DFT results

Within LDA, Sn$_{3}$C$_{2}$ (Imm2) (remark: doubtful: it includes the strain energy of another functional's geometry) is found to have a formation energy of 0.94 eV/atom.
Within SCAN, AsNbO$_{4}$ (Pnna) (remark: doubtful: it includes the strain energy of another functional's geometry) is found to have a formation energy of -2.25 eV/atom.